Simulation summary

r²SCAN gives the silicon(110)/strontium monogermanide interface an areal energy density of the interface of 0.64 J/m^2.
r²SCAN predicts that the 4H-SiC(000-1)/Ti3Ga interface has an areal energy density of the interface of 0.28 J/m^2.
r2SCAN+rVV10 gives orthorhombic strontium zirconate (010) on top of cubic SiGe(110) an ideal work of separation of 1.38 J/m^2, a shortest interatomic distance across the interface of 1.70 Å and an interfacial dipole energy of -1.66 eV.
r2SCAN with HSE06 band edges predicts that the gallium antimonide (001)/vanadium interface (remark: this method failed a lab check: a barrier's change between two contacts on one III–V crystal; this method failed a lab check: a barrier's change between two nitrides or other such compounds on Si or Ge) has a Φ_Bn of 0.47 eV and a Φ_Bp of 0.07 eV.
r²SCAN gives a crystalline TaZrN2 electrode on a-HfSiO4 (remark: a learned potential made the glass) a Φ_m of the separated electrode of 4.296 eV and a rigid work of separation of 0.794 J/m^2.
r2SCAN with HSE06 band edges gives the N-terminated diamond(111)/cobalt distannide interface (remark: this method failed its lab check) a Φ_Bn of 1.03 eV and a Φ_Bp of 4.27 eV.
r2SCAN+rVV10 predicts that TiN(001) on Si2N2O(010) (sinoite structure) (remark: this method failed its lab check) has an ideal work of separation of 1.78 J/m^2, an adhesion work (no more than twice the surface energy of the metal) of 1.78 J/m^2 and a contact angle of 90 degrees.
r2SCAN+rVV10 gives Pnma LaLuO3(100) on Fm-3m Au(110) (remark: an idealized interface; this method failed its lab check) a relaxed-ion inverse interface capacitance of 1.2 m²/F and a ΔEOT (relaxed ions) of 0.4 Å.
r2SCAN+rVV10 predicts that P63/mmc Ti3Al(10-10) on Im-3m Nb(110) has an ideal work of separation of 3.95 J/m^2, a shortest interatomic distance across the interface of 2.57 Å and a CPD of -0.60 eV.
r²SCAN gives Ni4B3 on c-BN(110) an areal energy density of the interface of 4.14 J/m^2.
r2SCAN+rVV10 with HSE06 band edges gives a hexagonal tantalum disilicide (0001)/monoclinic yttrium orthosilicate (11-1) Schottky contact (remark: this method failed a lab check: a barrier's change between two metals on one substrate) a Φ_Bn of 1.92 eV and a Φ_Bp of 4.64 eV.
r2SCAN+rVV10 gives Cmcm InPO4(011) on Pca21 ZrO2(100) an ideal work of separation of 1.36 J/m^2, a shortest interatomic distance across the interface of 2.13 Å and an interfacial dipole energy of 0.11 eV.